transition-state theory on optB88-vdW//r2SCAN+rVV10 run on non-crystalline HfO2 with 6.7 surface OH groups per square nanometer, reaction [C6H6N]* + GaCl3 → Cl* + [C6H6N]GaCl2 at a full inhibitor layer of aniline (bound by aniline + OH* → C6H6N* + H2O; 4.2 per nm²), less one molecule per cell,, 1.19 nm² supercell, gas pressure 10 Pa (remark: not checked against measurements; from a constrained structure, not a true saddle; in the adsorbed product the ligand only bridges to the surface; one patch of a glass that a learned potential made; with estimated vibrations) finished: log10(r_net / s⁻¹) per site at 150 °C, competing reactions neglected = 3.4, log10(r_net / s⁻¹) per site at 250 °C, competing reactions neglected = 4.0, log10(r_net / s⁻¹) per site at 350 °C, competing reactions neglected = 3.9
transition-state theory on r2SCAN+rVV10 run on clean ruthenium (0001) surface, reaction Ta(NtBu)(NMe2)3 → Ta(NtBu)(NMe2)2* + NMe2* (Ta(NtBu)(NMe2)3 = (tert-butylimido)tris(dimethylamido)tantalum) at a full inhibitor layer of butanethiol (bound by BuSH → C4H9S* + ½ H2; 5.7 per nm²), less one molecule per cell,, 1.57 nm² supercell, gas pressure 10 Pa (remark: not checked against measurements; a structure isn't fully relaxed; from a constrained structure, not a true saddle; the final products' energy is unknown; with estimated vibrations) finished: log10(r_net / s⁻¹) per site at 150 °C, competing reactions neglected = -64.1, log10(r_net / s⁻¹) per site at 250 °C, competing reactions neglected = -53.2, log10(r_net / s⁻¹) per site at 350 °C, competing reactions neglected = -45.7